First-principles data

Formula; Space group; Case; Method; Largest spin moment on one atom [μB]; Magnetocrystalline anisotropy (positive for an easy axis) [meV/atom]; Magnetocrystalline anisotropy per volume (positive for an easy axis) [MJ/m³]; Orbital moment of the most magnetic element [μB]
CrSCl; Pmmn; +1% biaxial strain in the (001) plane, other dimensions held; LDA; 2.724; -0.008; -0.062; -0.031